Simulation summary

compound & symmetry & theory & remark & result \\
\hline
trigonal Sc$_3$CuRu$_2$ & No. 164 & GGA-PBE & - & c-axis Drude plasma frequency 3.442 eV; orientationally averaged ρλ figure of merit 18.76 10⁻¹⁶ Ω m²; bulk resistivity × MFP, basal plane 18.13 10⁻¹⁶ Ω m²; out-of-plane (c-axis) ρλ product 20.16 10⁻¹⁶ Ω m²; excess enthalpy over a mechanical mixture of Pm$\bar{3}$m ScRu and Pm$\bar{3}$m ScCu -58.19 meV per atom; Hill-averaged Poisson ratio 0.311 \\
trigonal ZrAl$_2$Ru$_3$ & No. 164 & GGA-PBEsol & - & c-axis Drude plasma frequency 4.191 eV; orientationally averaged ρλ figure of merit 11.38 10⁻¹⁶ Ω m²; bulk resistivity × MFP, basal plane 11.03 10⁻¹⁶ Ω m²; out-of-plane (c-axis) ρλ product 12.14 10⁻¹⁶ Ω m²; Hill-averaged Poisson ratio 0.302; longitudinal sound speed in the polycrystalline material 6.276 km s⁻¹ \\
tetragonal KPb & No. 123 & GGA-PBEsol & doubtful & c-axis Drude plasma frequency 1.797 eV \\